Simulation summary

amorphous Si3N4 with 4.3 NH2 and 4.3 NH per nm², RuO4 adsorbed on a full inhibitor layer of 1,2,4-triazole (bound by triazole + NH2* → C2H2N3* + NH3; 3.4 per nm²), less one molecule per cell,, 1.16 nm² cell; transition-state theory on optB88-vdW//r²SCAN+rVV10 (remark: not checked against measurements; one patch of a glass that a learned potential made; the slab has a lower form; with estimated vibrations); Arrhenius E_des for intact molecular desorption at 250 °C: 0.59 eV; log10[k_des,mol (s⁻¹)] at 150 °C: 8.3; log10[k_des,mol (s⁻¹)] at 250 °C: 9.7; log10[k_des,mol (s⁻¹)] at 350 °C: 10.6
reaction Ni(CH3N(CH2)CH2CH(CH3)O)(dmap)* → Ni(dmap)* + CH3N(CH2)CH2CH(CH3)O* on Ni-terminated δ-Ni2Si(100) (axes b < a < c), dmap: 1-dimethylamino-2-propoxide; r²SCAN+rVV10//rev-vdW-DF2 (remark: the same calculation in rev-vdW-DF2 missed its lab check; the saddle has no imaginary mode on a rigid slab); forward activation barrier from the adsorbed reactant: 0.89 eV
gaseous TiCl3, name: titanium trichloride; ωB97M-V//ωB97X-D3(BJ); Ti 3d weight in the excess-electron MO of the relaxed anion: 84 %; Cl 3p weight in the excess-electron MO of the relaxed anion: 10 %; excess-electron orbital weight outside the occupied free-atom shells (relaxed anion): 7 %; rms radius of the added electron's orbital at the anion equilibrium geometry: 1.2 Å
non-crystalline AlOF, reaction Al* + F* + HCOOH(g) → Al(HCOO)* + HF(g) at a top Al atom (originally bonded to 4 F and 2 O), in a rebuilt form of the surface, 1.39 nm² cell; HSE06-D3(BJ)//r²SCAN+rVV10 (remark: not checked against measurements; one site of one small amorphous model); energy change on ligand uptake: -0.76 eV